Simulation summary

AuCuSb (F-43m) by LDA → lowest optical phonon at the zone centre (negative if imaginary) 110.3 cm⁻¹
TiAgAu (I4mm) by PET-OMat-S (machine-learned potential) → lowest optical phonon at the zone centre (negative if imaginary) 124.9 cm⁻¹
ordered AlCuSTe0.5Se0.5 (Cm), fixed Sc2Cu2S2TeSe cell by MACE-MPA-0 (machine-learned potential) → lowest optical phonon at the zone centre (negative if imaginary) -52.49 cm⁻¹
InSbO3 (R3m), at 1.5 GPa by PBEsol → lowest optical phonon at the zone centre (negative if imaginary) 126.4 cm⁻¹, mean electronic relative permittivity 4.572, long-wavelength refractive index (mean over directions) 2.138, birefringence (extraordinary less ordinary index) -0.084
SrYCd4 (I-4m2), fixed SrYGa4 cell by r2SCAN → lowest optical phonon at the zone centre (negative if imaginary) -50.99 cm⁻¹
ZrNi2As2 (P-3m1) by PBEsol → lowest optical phonon at the zone centre (negative if imaginary) 89.27 cm⁻¹
ScCu2GaO4 (P-3m1), at 8 GPa by PBEsol → lowest optical phonon at the zone centre (negative if imaginary) 39.20 cm⁻¹
Mg3PtAu2 (P4/mmm) by MACE-MPA-0 (machine-learned potential) → lowest optical phonon at the zone centre (negative if imaginary) 54.50 cm⁻¹